Within HSE, In5TiZr4 (space group P4/mmm) is found to have a calculated band gap of 0.00 eV. A Cd substitutional on Zn (Cd_Zn) (site 1 of 3) in Zn2HgO3 (space group Fdd2) (1 of 8 replaced) was studied in r2SCAN+D3(BJ)-ATM, where its substitution energy equals 0.78 eV. Within r²SCAN, a Se substitutional on P (Se_P) in PdP3 (space group Im-3) (1 of 24 replaced) is found to have a substitution energy of 0.80 eV. Within PET-MAD-S 1.6 (machine-learned potential), W3MoNb4B4 (space group Cm) is found to have a bulk modulus of 233 GPa. Within MACE-MPA-0 (machine-learned potential), Cr4SnS8 (space group F-43m) is found to have a bulk modulus of 48 GPa. Sr2Pd3CuZn4 (space group P-4m2) was studied in r²SCAN, where its lattice constant a equals 4.327 Å and its lattice constant c equals 10.39 Å. the TiWSi2 (100) surface (space group Pmn2_1) (7.9 Å thick) was studied in rev-vdW-DF2, where its work function equals 4.57 eV. Within PBEsol+SOC, the (100) surface of ScFeC2 (space group P4/nmm) (6.6 Å film) (remark: doubtful: it includes the strain energy of another functional's geometry) is found to have a surface energy of 2.33 J/m².